DFT results

With MACE-MPA-0 (machine-learned potential), we obtain for Ta2Zr2Si3Ge (Pm) (remark: doubtful: it relaxed to a cell whose proportions differ from the given one's by over 8%) an elastic Debye temperature of 349.7 K.
Calculations on Si3GeSn2 (Cm) with MACE-MPA-0 (machine-learned potential) yield an elastic Debye temperature of 276.0 K.
With PET-OMAD-S (machine-learned potential), we obtain for Nb2PSbS2 (Cm) an elastic Debye temperature of 355.5 K.
With PET-OMat-S (machine-learned potential), we obtain for FePtB2 (Pmc21) an elastic Debye temperature of 358.7 K.